DFT results

compound  space group  case  theory  remark  result
ordered HfS₁.₅Se₀.₅  Imm2  -  DFT-PBE  doubtful: it includes the strain energy of another functional's geometry  energy of formation -1.56 eV per atom
SnMoS₄  P2/m  -  vdW-DF  -  volume 23.6 Å³ per atom
CSi3  Pm  -  DFT (r2SCAN)  -  calculated band gap 0.00 eV
PbIrPAs  P3m1  +2% biaxial strain in the (0001) plane, other dimensions held  LAK  -  calculated band gap 0.00 eV
Ba2ZrSnO6  P4/mmm  -  DFT-PBEsol  -  mean electron mass 0.31 electron masses
ZrMoN₂  P3̄m1  biaxial ε_∥ = +0.5%, (112̄0) plane  DFT-PBE  -  strain normal to the (11-20) plane -0.327 %
CdCr₃Mn₄O₁₂  R3̄  -  DFT (r2SCAN)  -  largest spin moment on one atom 3.760 μB
MoNbSe₄  P6̄m2  -  PBE+D3(BJ)  -  density 6.849 g/cm³; mean distance to the nearest neighbour 2.561 Å; lattice constant a 3.349 Å; lattice constant c 12.59 Å; mean distance from the Nb site to its 6 nearest neighbours 2.580 Å
LuGaAl2O6  R3  -  DFT-PBE  -  lattice constant a 5.065 Å; lattice constant c 13.78 Å; density 6.421 g/cm³; mean distance to the nearest neighbour 1.933 Å; shortest distance from Al to its first shell of neighbours 1.866 Å; longest distance from Al to its first shell of neighbours 2.022 Å
BePb₂S₂Se  P3m1  keeping the BeCd₂S₂Se lattice  HSE06@PBE  -  calculated smallest direct gap 1.247 eV
HfTiSi  F4̄3m  -  r²SCAN+rVV10  doubtful: it includes the strain energy of another functional's geometry  energy of formation 0.61 eV per atom
MnVBi₂Br₂  Pm  -  DFT (LDA)  not the ground state  volume 24.0 Å³ per atom